Calculated properties

A neutral niobium-on-sodium antisite in ordered Na₀.₅Li₀.₅NbO₃ (R3) (40-atom supercell) was studied in DFT-PBEsol, where its avg. 1NN radial relaxation around the defect (+ outward, − inward) equals -0.197 Å and its largest atomic shift in the host crystal equals 0.420 Å.